First-principles data

We ran DFT-PBEsol on Mo substituting for In (site 1 of 2) in In2GaAlS6 in R3 (1 in 6) (remark: doubtful) and found that its total spin magnetic moment of the cell is 2.998 Bohr magnetons and its highest spin magnetic moment among all atomic sites is 1.967 Bohr magnetons. We ran PBE0@PBE on a neutral hafnium-site vacancy (V_Hf) in t-HfO2 (24-atom cell) (remark: doubtful) and found that its total spin magnetic moment of the cell is 4 Bohr magnetons. When As substituting for O (next to 1 Si and 2 Ti) in TiSiO4 in Pmn21 (12.5% As) is calculated with DFT-PBE, the total spin magnetic moment of the cell is 1 Bohr magnetons and the highest spin magnetic moment among all atomic sites is 0.348 Bohr magnetons. We ran DFT-PBE on a germanium dopant on an aluminum site (Ge_Al) in a sheet of AlN (1 in 16) (remark: doubtful: the k-mesh, or the interpolation on it, may be too coarse) and found that its total spin magnetic moment of the cell is 0.448 Bohr magnetons and its highest spin magnetic moment among all atomic sites is 0.015 Bohr magnetons. When a tungsten dopant on a tantalum site (W_Ta) (site 2 of 2) in NaLiTa2O6 in No. 146 (1 in 8) is calculated with DFT (r2SCAN) (remark: doubtful), the total spin magnetic moment of the cell is 0.333 Bohr magnetons and the highest spin magnetic moment among all atomic sites is 0.216 Bohr magnetons. When a germanium dopant on an aluminum site (Ge_Al) in BaAl2TiO6 in No. 148 (1 in 8) is calculated with DFT-PBE, the total spin magnetic moment of the cell is 0.999 Bohr magnetons and the highest spin magnetic moment among all atomic sites is 0.266 Bohr magnetons. When a neutral gallium-site vacancy (V_Ga) (site 1 of 2) in Ga2ScN3 in No. 186 (48-atom cell) is calculated with DFT-PBE, the total spin magnetic moment of the cell is 3 Bohr magnetons and the highest spin magnetic moment among all atomic sites is 0.569 Bohr magnetons. We ran PW91 on a neutral Sn vacancy (site 1 of 2) in Sn3GeO8 in Immm (24-atom cell) and found that its total spin magnetic moment of the cell is 3.998 Bohr magnetons and its highest spin magnetic moment among all atomic sites is 0.617 Bohr magnetons.